Task: estimate the PBEsol on HSE06 geometries result for Mn_i in diamond cubic Si (Fd-3m, No. 227) (charge +2, spin 5/2, about Td symmetry, nucleus: Si with 4 Si at 2.35 to 2.36 Å, 5.96 Å from the atom with the most spin, mean of 12 alike) (remark: the isotropic part lacks core polarization).
Answer: isotropic ²⁹Si hyperfine coupling a -0.41 MHz and axial ²⁹Si hyperfine coupling b (A∥ = a + 2b) -0.28 MHz